Computed values

Q: What does transition-state theory on HSE06-D3(BJ)//r²SCAN+rVV10 give for the reaction OH* + Hacac → acac* + H2O (Hacac = acetylacetone (enol)) on amorphous HfO2 with 6.7 OH per nm² (1.19 nm² cell, gas at 10 Pa) (remark: r2SCAN+rVV10 missed its lab check on sticking probabilities; one patch of a glass that a learned potential made)?
A: The Arrhenius activation energy of the reaction from the adsorbed state at 250 °C is 0.38 eV, the log10 of the rate constant from the adsorbed state in s⁻¹ at 250 °C is 9.1, the log10 of the reverse rate constant in s⁻¹ at 250 °C is 11.1 and the log10 of the reactive sticking probability at 250 °C is 0.0.